First-principles data

PtTa11N12 in R32, (11-20) surface
functional: DFT (r2SCAN)
surface energy: 2.23 J/m²

CsTeF5 in No. 62
functional: r2SCAN+rVV10
energy of formation: -2.63 eV per atom

ZnBaOS in No. 63
functional: r2SCAN+rVV10
density: 5.42 g/cm³
energy above competing phases: -39 meV/atom
cohesive energy: 4.55 eV/atom

(100) Sr3GeO5 surface in No. 108
functional: DFT (r2SCAN)
surface energy: 0.98 J/m²

BeCaO2 in No. 122
functional: hybrid DFT (HSE06)
theoretical least direct gap: 6.74 eV
density: 3.33 g/cm³
energy above competing phases: 189 meV/atom

Ga3Li2SbO8 in No. 166
functional: DFT (r2SCAN)
theoretical band gap: 3.67 eV

(111) L12 Pt3Fe surface in No. 221
functional: the study of adsorption in BEEF-vdW (on RPBE's structures)
spread of the adsorption energy of H over BEEF-vdW's ensemble: 0.11 eV
spread of the adsorption energy of O over BEEF-vdW's ensemble: 0.19 eV
spread of the adsorption energy of H less that of O over BEEF-vdW's ensemble: 0.20 eV

Hf2Ti2N3 in C2/m
functional: DFT (r2SCAN)
volume: 12.0 Å³ per atom

Ti2HfN2 in No. 71, V_N^{0}
functional: DFT (r2SCAN)
change of the net moment by a vacancy: 0.00 μB

Nb2W3Mo2 in I4/mmm
functional: DFT (r2SCAN)
shear modulus: 112 GPa
Young's modulus: 294 GPa

AlZr4N3 in P63/mmc, interstitial H
functional: DFT (r2SCAN)
binding energy of one added H atom: 0.00 eV
volume that one added H atom takes up: 1.7 Å³
change of the cell's net moment with one H atom added: 0.00 μB

HfAgKTe3 in No. 11
functional: r2SCAN+rVV10
remark: another defect is cheaper
energy of the cheapest swap of two unlike atoms: 1.73 eV